Computed values

* the aqueous cleavage of the Si-O bond of Si(OH)F2-OSiH3 (a cluster model of SiO2) by water (helped by ethylenediamine), 3 further explicit waters, etchant at 1 mol/L, associative path: LC-ωPBE-D3(BJ)/SMD//B3LYP-D4 (remark: this method missed its lab check) Gibbs energy barrier at 25 °C (largest rise from the reactants or any minimum reached first, even off the path) 46.3 kJ/mol, log10 of the Eyring rate per bond in s⁻¹ (25 °C, 1 mol/L of etchant) 4.7
* initial adduct of Al(CH3)3 with Si(OH)(NH2)3 in their gas-phase reaction to form Al(OSi(NH2)3)(CH3)2 and CH4, singlet; second reactant: a molecular model of a silanol on nitride; surface modeled: silicon nitride: ωB97X-D3(BJ) Al-C distance (bond that the reaction breaks) 1.99 Å, Al-C Mayer bond order (bond that the reaction breaks) 1.00, H-O distance (bond that the reaction breaks) 0.97 Å, H-O Mayer bond order (bond that the reaction breaks) 0.91, Al-O distance (bond that the reaction forms) 3.68 Å, Al-O Mayer bond order (bond that the reaction forms) 0.00
* α-quartz SiO2, B_Si–Ge_Si complex, charge -1: r2SCAN Bader charge of O (one atom 0.7 Å from the defect's centre) -1.38 e, Bader charge of O (one atom 2.0 Å from the defect's centre) -1.62 e, Bader charge of O (one atom 2.4 Å from the defect's centre, the lower in value of 2 sorts there) -1.61 e, Bader charge of O (one atom 2.4 Å from the defect's centre, the higher in value of 2 sorts there) -1.47 e, Bader charge of O (one atom 2.6 Å from the defect's centre) -1.61 e, Bader charge of O (one atom 2.7 Å from the defect's centre) -1.47 e
* Al2O3, recoiling O atom, corundum structure, bonded to 4 Al, 190-atom cell at 0 K, kicked about 3° off [-1010], 48° from pointing at a bonded neighbour, on a line that passes 0.1 Å from the O atom 2.5 Å ahead, one trajectory after a recoil of 22.6 eV: r²SCAN molecular dynamics distance of the struck atom from its site (at 27.65 fs) 1.99 Å, distance of the struck atom from its site (at 41.48 fs) 2.04 Å, distance of the struck atom from its site (at 64.08 fs) 2.06 Å, distance of the struck atom from its site (at 93.27 fs) 2.13 Å, distance of the struck atom from its site (at 141.24 fs) 2.14 Å, distance of the struck atom from its site (at 208.74 fs) 2.43 Å
* diamond-cubic Ge, point defect Sn_Ge, in its lowest form at each charge: HSE06 relaxation volume (charge 0) 10.7 Å³, slope of the formation energy with tensile biaxial strain in the (001) plane (charge 0) -63 meV/%, slope of the formation energy with tensile strain under uniaxial stress along [110] (charge 0) -31 meV/%
* wurtzite GaN with Mg on 8.33% of the cation sites and Hf on 8.33% of the cation sites, stress-free, one quasi-random Ga40Mg4Hf4N48 cell: HSE06 (remark: this method missed its lab check) calculated band gap (counting any defect levels) 3.09 eV
* gaseous BMe3(NH3)⁺, doublet, cation of: amminetrimethylboron: ωB97X-D3(BJ) highest Hirshfeld spin population on one methyl ligand 0.67, Hirshfeld spin population on the ammine ligand 0.03
* 4H-SiC, B_Si–V_C complex, 4H polytype, charge 0, spin 1/2, on the hexagonal site of C and the quasi-cubic site of Si, about Cs symmetry, nucleus: C with 4 Si at 1.88 Å, 1.88 Å from the atom with the most spin, mean of 2 alike: PBEsol on HSE06 geometries isotropic ¹³C hyperfine coupling a 8.57 MHz, axial ¹³C hyperfine coupling b (A∥ = a + 2b) 3.30 MHz, net spin on the atom (in its Voronoi cell) 0.036 electrons
* amorphous indium gallium zinc oxide with an atomic ratio of In:Ga:Zn = 1:1:2, Zn atom (bonded to 4 O; 2.59 Å from the defect) at an O vacancy holding two H (charge +2; as one H on metal and a hydroxyl; the missing O was bonded to 2 In and 2 Zn; nearest metals In at 2.0 Å, Zn at 2.5 Å, In at 2.8 Å, Zn at 3.1 Å and Zn at 3.5 Å): r2SCAN (remark: not checked against measurements; a learned potential made the glass; without the cell's charged background, about 0.2 eV higher per unit of positive charge; with the core hole its sign may differ) initial-state Zn 1s binding-energy shift (relative to its element's mean in the defect-free film) 0.18 eV, initial-state Zn 1s binding-energy shift (relative to the same atom without the defect) 0.42 eV
* Si₂Ge≡Si• centre near the HfO2/SiO2/Si0.75Ge0.25(001) interface, Si0.75Ge0.25 pseudomorphically strained to Si, 0.4 Å into the Si0.75Ge0.25 from interface 1, the upper (001) face of Si0.75Ge0.25 against SiO2, total charge +1, reaction: Si-H + H in a bond of the channel → bare Si + H2: r2SCAN (remark: one path at one site in one model; the same calculation in HSE06 missed its lab check) reverse barrier 0.64 eV
* Ir [Fm-3m, #225], randomly distributed O interstitials, 2.9 per 100 lattice sites, atoms at rest, averaged over directions: r²SCAN + Kubo-Greenwood on PBEsol geometries (remark: not checked against measurements) residual resistivity 14.1 μΩ cm, residual resistivity per defect concentration 4.9 μΩ cm per % of sites
* 78-degree asymmetric boundary joining the (1 -2 11) and (6 1 -11) faces of two Os2Al3-type Ru2Al3 grains: RPBE (remark: not checked against measurements) grain boundary energy 1.35 J/m²
* amorphous HfO2 surface with an OH density of 6.7 nm⁻², bis(ethylcyclopentadienyl)ruthenium adsorbed on a full inhibitor layer of butylphosphonic acid (bound by BuPO3H2 + OH* → PC4H10O3* + H2O; 3.3 per nm²), 1.19 nm² cell: transition-state theory on ωB97M-V//r²SCAN+rVV10 (remark: not checked against measurements; one patch of a glass that a learned potential made; with estimated vibrations) Arrhenius activation energy of molecular desorption (250 °C) 0.82 eV, log10 of the rate constant of molecular desorption in s⁻¹ (150 °C) 8.4, log10 of the rate constant of molecular desorption in s⁻¹ (250 °C) 10.3, log10 of the rate constant of molecular desorption in s⁻¹ (350 °C) 11.6
* gaseous TeH(NCO), name: hydrido(isocyanato)tellurium: ωB97M-V without VV10//ωB97X-D3(BJ) (remark: not checked against measurements) mean static electronic polarizability 9.22 Å³
* amorphous InGaZnO4 of low density (5.53 g/cm³), 13 non-hydroxyl O atoms (those within 4 Å of the defect) at interstitial H (charge +1; as a hydroxyl; nearest metals Zn at 2.5 Å, Ga at 2.7 Å, In at 2.8 Å, Zn at 2.9 Å and Zn at 3.0 Å): r2SCAN (remark: not checked against measurements; a learned potential made the glass; without the cell's charged background, about 0.2 eV higher per unit of positive charge) mean initial-state O 1s binding-energy shift (relative to the same atoms without the defect) 0.14 eV
* P42/nmc tetragonal ZrO2, Y on 12.5% of cation sites, compensating O vacancies on 3.12% of O sites, clamped to the polar phase's (111) plane at -2% biaxial strain, in its own lowest orientation, one quasi-random Zr28Y4O62 cell: r²SCAN+rVV10 volume per cation site 33.62 Å³, mean in-plane stress (positive if tensile) -2.7 GPa